Simulation summary

When rhombohedral Ca4HgPb2 (R-3m, #166) is calculated with GGA-PBEsol, the lowest optical phonon at the zone centre (negative if imaginary) is 42.77 cm⁻¹. We ran evGW@r²SCAN on In3Al2PSb4 (C2) (-3% biaxial strain in the (001) plane) and found that its calculated smallest direct gap is 1.499 eV. When cubic Ba2PbTiO6 (Fm-3m, #225) (ε_biax = +2% in the (001) plane) is calculated with GGA-PBEsol, the static permittivity is 84.1. When trigonal Ta2TiGe3C6 (P3m1, #156) is calculated with PBEsol+SOC, the density of states within about 0.4 eV of the Fermi level is 0.301 states/eV per atom. When orthorhombic CuCd2ScTe4 (Ama2, #40) is calculated with HSE, the volume is 33.1 Å³/atom. When monoclinic La4PTe2O (P2/m, #10) is calculated with GGA-PBEsol, the bulk modulus is 75 GPa. When rhombohedral W4Cr9 (R-3m, #166) (ε_biax = -1.6% in the (0001) plane) is calculated with r²SCAN+rVV10, the volume is 12.5 Å³/atom. When Ta2CrCo (P4/mmm) is calculated with HSE, the elastic Debye temperature is 352.4 K. When trigonal TiMn2Te6 (P-3m1, #164) is calculated with DFT-LDA, the calculated band gap is 0.00 eV. When A15 V3Co (-3% strain along the [001] axis, no transverse cell relaxation) is calculated with TASK, the density of states within about 0.2 eV of the Fermi level is 0.595 states/eV per atom. We ran r²SCAN on cubic VInF3 (Pm-3m, #221) and found that its energy of formation is -2.53 eV/atom. We ran SevenNet-0 (machine-learned potential) on cubic Ba2CoOsO6 (Fm-3m, #225) and found that its bulk modulus is 95 GPa. When hexagonal PtAu15 (P-6m2, #187) is calculated with SevenNet-l3i5 (machine-learned potential), the elastic constant C44 is 16.29 GPa, the Poisson's ratio (Hill average) is 0.437, the longitudinal speed of sound in a polycrystal is 3.075 km/s, the transverse speed of sound in a polycrystal is 1.032 km/s and the elastic Debye temperature is 133.4 K. In experiments on unstrained Zn2SiO4 (willemite, R-3), the band gap is 5.4 eV. We ran DFT-LDA on modified spinel zinc silicate (ε_biax = +3% in the (001) plane) and found that its calculated band gap is 2.23 eV. When PbGe4O9 (C2) is calculated with HSE, the calculated smallest direct gap is 5.401 eV, the shear modulus (Hill average) is 51.31 GPa, the Young's modulus (Hill average) is 133.8 GPa, the Poisson's ratio (Hill average) is 0.303, the longitudinal speed of sound in a polycrystal is 5.530 km/s and the transverse speed of sound in a polycrystal is 2.938 km/s. We ran HSE12s on hexagonal MnNi5 (P-62m, #189) and found that its density of states within about 0.2 eV of the Fermi level is 0.299 states/eV per atom, its spin polarisation near the Fermi level is -29.82 % and its largest spin moment on one atom is 4.383 μB.